Simulation summary

gas-phase reaction Fe(dmbd)(CO)3 → Fe(CO)3 + dmbd, dmbd: 2,3-dimethylbutadiene by a collision-limit estimate on ωB97M-V//PBE0-D3(BJ) (remark: not checked against measurements; unsure, as CCSD(T) disagrees) => log10 of an upper bound on the high-pressure rate constant in s⁻¹ (200 °C) -4.8, log10 of an upper bound on the high-pressure rate constant in s⁻¹ (300 °C) -0.3, log10 of an upper bound on the high-pressure rate constant in s⁻¹ (400 °C) 2.9
alpha-Al₂O₃, C–Ge defect pair (CO–GeAl), charge -1, atom: Al with 1 C at 1.86 Å and 5 O at 1.88 to 2.06 Å, 1.9 Å from the defect by r2SCAN => Bader charge of Al (ground state) 2.47 e, change in the Bader charge of Al (from the perfect crystal) -0.05 e
Mo(110) (clean surface), reaction ZnEt2 → C4H9Zn* + H* (by C-H scission; ZnEt2 = diethylzinc), A = 1.12 nm², P = 10 Pa by transition-state theory on r²SCAN+rVV10 (remark: this method missed its lab check on sticking probabilities; other bonds change too; with estimated vibrations) => log10 of the net rate per site in s⁻¹, ignoring competing reactions (150 °C) 4.4, log10 of the net rate per site in s⁻¹, ignoring competing reactions (250 °C) 4.3, log10 of the net rate per site in s⁻¹, ignoring competing reactions (350 °C) 4.3, log10 of the net rate per site in s⁻¹, ignoring competing reactions (450 °C) 4.2
gas-phase reaction Hf(N(CH3)2)3Cp + SiH3OH → Hf(N(CH3)2)2(OSiH3)Cp + HN(CH3)2, second reactant: a molecular model of a lone silanol, in its smallest model; surface modeled: silica by ωB97X-D3(BJ) => reaction entropy at 298 K and 1 bar 4.7 J/(mol K), zero-point contribution to the reaction enthalpy 6.1 kJ/mol
ion-pair production in the gas phase (e + S(O)H → SH⁺ + O⁻ + e) by r²SCAN-D4//ωB97X-D3(BJ) (remark: not checked against measurements) => thermochemical threshold energy at 0 K 13.26 eV
one additional O atom incorporated in an amorphous TiN matrix, mean over cells, most stable site half filled in equilibrium with ideal triplet O2 gas by PBEsol on rescaled r²SCAN geometries (remark: not checked against measurements; a most stable site has a host atom moved to another place, and a lower one may have been missed; a learned potential made the glass) => log10 of the gas pressure in bar (25 °C) -148.7, log10 of the gas pressure in bar (100 °C) -116.9, log10 of the gas pressure in bar (400 °C) -60.7
Ruddlesden–Popper (RP) compound Sr₅Ti₄O₁₃, (001) film at -1% biaxial strain, space group Ccce by PBEsol (remark: not checked against measurements) => strain energy relative to the stress-free cell 52.5 meV per formula unit, mean in-plane stress (positive if tensile) -3.1 GPa
zincblende CdS, Co interstitial defect (Coᵢ), chemical potentials referenced to the elemental phases by rev-vdW-DF2 with HSE06 band edges (remark: a lower state may be missing; not checked against measurements) => formation energy with Fermi level in mid gap 1.65 eV, most stable charge with Fermi level in mid gap 2 e
reaction AlCpI2* → AlI2* + (Cp)* on Al/Ni-terminated NiAl(110) by r²SCAN+rVV10//rev-vdW-DF2 (remark: the same calculation in rev-vdW-DF2 missed its lab check) => activation barrier from the adsorbed reactant 0.06 eV, energy of the transition state relative to the gas-phase reactant -1.91 eV
Pb₂ZrTiO₆ (space group #160), Mo-for-Ti substitution (MoTi) by HSE06 (remark: less sure for a partly filled d or f shell; the host's gap is unsure) => transition level above valence band (+2/+1) 2.13 eV, transition level below conduction band (+2/+1) 1.80 eV
rupture of the Si–O linkage of Si(OSiH₃)₂F-OSiH₃ (a molecular model of SiO₂) on attack by HF together with HCl in water, 3 extra explicit H2O, [preassociated etchant] = 1 M, associative mechanism by LC-ωPBE-D3(BJ)/SMD//B3LYP-D4 (remark: this method missed its lab check; the change with temperature is unreliable) => log10 of the Eyring rate per bond in s⁻¹ (80 °C, 1 mol/L of preassociated etchant) 1.5
GaCl3 adsorbed on bare wurtzite ZnO(10-10), coverage 0.75 per nm², intact by HSE06-D3//r²SCAN+rVV10 (remark: not checked against measurements; counts from the monomer, though the vapour can be largely dimers) => adsorption energy (negative if bound) -3.15 eV
a-InGaZnO (In:Ga:Zn = 4:1:1), O atom (bonded to 2 In, 1 Ga and 1 Zn; 2.36 Å from the defect) at interstitial H (charge -1; as H on metal; nearest metals In at 1.8 Å, In at 2.1 Å, Zn at 2.2 Å, Zn at 2.8 Å and Ga at 3.0 Å) by HSE06 on r²SCAN geometries (remark: such values missed their lab check; a learned potential made the glass; the structure isn't a minimum in HSE06; usually not the lowest form at this charge) => quadrupole coupling C_Q of ¹⁷O -2.00 MHz
Si-I, Ag–H defect pair (Ag_Si–Hᵢ), charge +1, spin 1/2, about C1 symmetry, nucleus: Ag with 1 H at 1.77 Å and 4 Si at 2.40 to 2.77 Å, part of the defect, 2.52 Å from the atom with the most spin by HSE06 (remark: transition-metal guests' couplings missed their lab check) => principal ¹⁰⁷Ag hyperfine value (smallest in size) -23.7 MHz, principal ¹⁰⁷Ag hyperfine value (middle in size) 24.9 MHz, principal ¹⁰⁷Ag hyperfine value (largest in size) 31.5 MHz, core-polarization part of the isotropic ¹⁰⁷Ag hyperfine coupling 1.45 MHz
clean C54 TiSi₂(001) surface, surface Ti atom (bonded to 7 Si, and to Cl and Al of the adsorbate; 0.1 Å above the adsorbate-free surface's top heavy atom) beside reacted AlCl3 (inserted into a surface bond), at a coverage of 0.64/nm² by r²SCAN ΔSCF on r²SCAN+rVV10 geometries (remark: its lab check passed, but had no case like this; the thin slab distorts; the surface is metastable, as it has a lower form; other products may be lower) => core-level Ti 2p3/2 binding-energy shift (relative to the substrate's own line) 0.63 eV, initial-state part of the Ti 2p3/2 shift (relative to the substrate's own line) 0.95 eV, final-state (screening) part of the Ti 2p3/2 shift (relative to the substrate's own line) -0.32 eV
NbSi₂ (space group #180), Si excess of 0.2 at.% by r²SCAN + transition-state theory with r²SCAN vibrations (remark: this method missed its lab check on diffusion in compounds; a lower path may exist) => Arrhenius activation energy at 300 °C of the net-transport (not tracer) diffusivity of Si (in the basal plane) 2.64 eV, log10 of the net-transport (not tracer) diffusivity of Si in cm²/s at 100 °C (in the basal plane) -37.5, log10 of the net-transport (not tracer) diffusivity of Si in cm²/s at 300 °C (in the basal plane) -25.0, log10 of the net-transport (not tracer) diffusivity of Si in cm²/s at 400 °C (in the basal plane) -21.6, prefactor of the net-transport (not tracer) diffusivity of Si (in the basal plane) 0.02 cm²/s, activation volume of the net-transport (not tracer) diffusivity of Si (in the basal plane) 0.02 atomic volumes
reduced-density amorphous InGaZnO₄ (ρ = 5.53 g cm⁻³), O atom (bonded to 4 In; 3.24 Å from the defect) at an O vacancy holding two H (charge 0; as two H on metals; the missing O was bonded to 1 In, 1 Ga and 1 Zn; nearest metals Zn at 2.6 Å, In at 2.6 Å, Ga at 2.7 Å, Zn at 2.9 Å and Zn at 3.2 Å) by r2SCAN (remark: such values missed their lab check; a learned potential made the glass) => quadrupole coupling C_Q of ¹⁷O 2.69 MHz, field-gradient asymmetry η 0.81
gaseous Mn(OAc), name: (acetato)manganese by PBE0-D3(BJ)//ωB97X-D3(BJ) (remark: the quintet is spin-contaminated, so the true gap may differ much) => electronic energy of the quintet relative to the septet 0.74 eV
InAl7N8 (space group Cm), Gd on In's site, an ordered alloy by r2SCAN => unpaired electrons outside 4f shells (charge +1) 1, unpaired electrons outside 4f shells (charge 0) 0.0
polar orthorhombic (Pca21) ZrO2 with Y on 6.25% of the cation sites, Ga on 6.25% of the cation sites and compensating vacancies on 3.12% of the O sites, stress-free, one quasi-random Zr28Y2Ga2O62 cell by r²SCAN+rVV10 (remark: linear only in small fields) => mean static permittivity (at fixed strain) 36.0, static permittivity along the long axis a (at fixed strain) 20.8, static permittivity along b (at fixed strain) 27.4, static permittivity along the polar axis c (at fixed strain) 59.9
gas-phase ligand exchange CuCl + Al(N(CH3)2)3 → Cu(N(CH3)2) + Al(N(CH3)2)2Cl by collision-limit rate theory on r²SCAN-D4//ωB97X-D3(BJ) (remark: not checked against measurements; no saddle was found, and the real rate may be far lower; the pair may be trapped as a complex) => log10 of an upper bound on the rate constant in cm³ molecule⁻¹ s⁻¹ (100 °C, high-pressure limit) -14.1, log10 of an upper bound on the rate constant in cm³ molecule⁻¹ s⁻¹ (200 °C, high-pressure limit) -12.7, log10 of an upper bound on the rate constant in cm³ molecule⁻¹ s⁻¹ (300 °C, high-pressure limit) -11.8, log10 of an upper bound on the rate constant in cm³ molecule⁻¹ s⁻¹ (400 °C, high-pressure limit) -11.1
additional copper atom in the amorphous TiN matrix, starting positions at the largest voids, after relaxation, mean over sites by r2SCAN (remark: not checked against measurements; a learned potential made the glass; the glass settled further at some sites) => solution energy (against bulk Cu) 1.25 eV
hydroxylated α-cristobalite SiO₂(101) with 4.9 single silanols per nm², reaction O-Hf(C5H5)(NMe2)2* + iPrOH → O-Hf(C5H5)(NMe2)(OiPr)* + HNMe2 (co-reactant's ligand exchange; following O-H* + HfCp(NMe2)3 → O-Hf(C5H5)(NMe2)2* + HNMe2; the grafted Hf is bonded to one O of the surface), periodic surface cell, 1.63 nm² by RPBE//r²SCAN+rVV10 (remark: not checked against measurements; other bonds change too) => reaction energy (from the separated reactants to the separated products) -0.93 eV, reaction energy (from the separated reactants to the adsorbed products, before desorption) 0.00 eV, desorption energy of the gaseous product -0.93 eV
AlN(10-10), with one F on each top Al and one H on each top N, etch step *AlF + HF(g) → *AlF-F + H (on 1 N) (HF splitting its H-F bond), 0.93 nm² cell by HSE06-D3(BJ)//r²SCAN+rVV10 (remark: the saddle covers only a later part of the step) => calculated gap of the thin slab with its surface states (at the transition state) 6.02 eV
H interstitial near the amorphous ZrO₂/amorphous SiO₂ interface, 4.6 Å inside a-ZrO₂ from interface 1, coordinated by 1 O (q = +1) or 3 Zr (q = -1), E_F = E_V of a-ZrO₂, H₂ molecule reference by HSE06 (remark: one site in one model; not checked against measurements) => formation energy (charge +1) -3.66 eV
isolated Ru atom dissolved in sp²-bonded a-BN, midgap Fermi level by r²SCAN+rVV10 on r²SCAN geometries (remark: not checked against measurements; the glass is a bond-switching model) => most stable charge state 0.00 e
bare W(110), reaction Hf(NO3)4 → HfN4O12* (with its ring open) at a full inhibitor layer of acetic acid (bound by AcOH → C2H3O2* + ½ H2; 7.4 per nm²), less one molecule per cell,, 1.48 nm² cell by r²SCAN+rVV10 (remark: an unconfirmed saddle; the inhibitors move aside, over an unknown barrier) => Bader charge of the reacting N atom at the transition state 0.54 e, Bader charge of the reacting O atom at the transition state -0.71 e
first intermediate in the aqueous cleavage of the Si-O bond of Si(OH)3-OAl(OH)2(H2O) (a cluster model of a silicate of Al) by HF2⁻, 3 further explicit waters, etchant at 1 mol/L, associative path; at this point: adduct by B3LYP-D4/C-PCM => Si-O distance (bond to the leaving group) 1.624 Å, Si-F distance (new bond) 1.816 Å, angle between the new bond and the bond to the leaving group 92 degrees
gaseous Ir(OH)3, name: trihydroxoiridium by ωB97X-D3(BJ) => Ir-O distance (center to ligand) 1.836 Å, O-Ir-O angle 120 degrees
P–Cu pair (neutral atoms, isolated), most stable electronic state found within the spin-unrestricted approach by scalar-relativistic LDA (remark: unlike r2SCAN's) => net number of unpaired spins (0.8 Å apart) 0.00
substitutional Pt atom in the top layer of Al(111) by rev-vdW-DF2 (remark: this method missed its lab check on pure metals; reference state: run without spin, though it may be magnetic) => segregation energy (from the like site 4.7 Å deep, negative if this site is favored) 0.07 eV
LaF3(0001), reaction La(CH3COO)2* + F* + CH3COOH(g) → La(CH3COO)3* + HF(g) at a top La atom (originally bonded to 9 F), 1.33 nm² cell by rev-vdW-DF2//r²SCAN+rVV10 (remark: not checked against measurements) => reaction energy of the ligand's uptake -0.11 eV